orthorhombic tridymite (SiO₂) [C222₁], (110) facet, 4.4-Å-thick slab by SevenNet-0 (machine-learned potential) => surface formation energy 0.54 J/m2; vs lab value: SiO2 (amorphous): mean surface energy = 0.27 J/m² (surface enthalpy)
Si₆Sn₃GeC₂ [P3], neutral v_Si defect (site 2 of 2), 36-atom host supercell by DFT (PBEsol) => largest atomic shift in the host crystal 0.431 Å
Hf3ZrO8 [I-42m], Si substituting for Hf (site 2 of 2), 16.7% Si by HSE06@PBE => computed width of the largest electronic gap close to EF 6.142 eV, computed occupied-unoccupied gap 6.142 eV
Si₂GeSn [P3m1] by DFT (PBEsol) (remark: doubtful) => electronic density of states near the Fermi level (within about 0.4 eV) 0.093 states/eV per atom
VSe₂ [P3̄m1] by HSE03 (remark: not the ground state) => magnetization M 0.39 μB per atom
VBrCl [Cm], neutral Va_Br defect, supercell size: 36 atoms, reference: pure elements by PBE+D3(BJ) => E_f 3.73 eV
(100) tetragonal ZrAl₃ surface, 10.0-Å-thick slab by DFT (PBE) => work function Φ 4.26 eV; vs lab value: ZrAl3 (phase not stated): work function = 3.31 eV (1400 K, approximate)
Mn2AuAl [Pmmm], (110) surface, 9.0 Å film by DFT (PBEsol) => magnetization M 1.67 μB per atom